Simulation summary

Measurements on ZnS (F-43m) find a band gap of 3.6 eV (sphalerite). Within GW (G0W0@PBE), cubic zinc monosulfide is found to have a calculated direct gap E$_{g}$,dir of 3.376 eV.

Within PBEsol+U, the lithium lanthanum vanadium oxide LiLaV$_{2}$O$_{7}$ (space group I$\bar{4}$m2) (ε_[110] = +1%, uniaxial) is found to have a calculated direct gap E$_{g}$,dir of 0.953 eV.

Within HSE06@PBE, LaYNb2O8 (space group C2) is found to have a calculated direct gap E$_{g}$,dir of 5.765 eV.

Within HSE06@PBE, β-Li2SO4 (space group P21/c) (-1% uniaxial strain along [010]) is found to have a calculated direct gap E$_{g}$,dir of 7.973 eV.

silicon diphosphate (space group P6$_{3}$/m) ((0001)-plane biaxial strain: +2%) was studied in HSE06@PBE, where its calculated direct gap E$_{g}$,dir equals 7.950 eV.

Within GW (G0W0@PBE), the yttrium indium nitride YInN$_{2}$ (space group P3m1) (lattice fixed to that of ScInN$_{2}$) is found to have a calculated direct gap E$_{g}$,dir of 1.756 eV.

A two-dimensional structure of MoSSe (ε$_{biax}$ = +2% in plane) was studied in HSE06@PBE, where its calculated direct gap E$_{g}$,dir equals 1.793 eV.

Measurements on LaAlO3 (perovskite, R-3c) at ambient pressure find a band gap of 5.6 eV. lanthanum aluminium oxide (space group R$\bar{3}$) (external pressure of 4.5 GPa) was studied in DFT-HSE06, where its calculated direct gap E$_{g}$,dir equals 5.926 eV.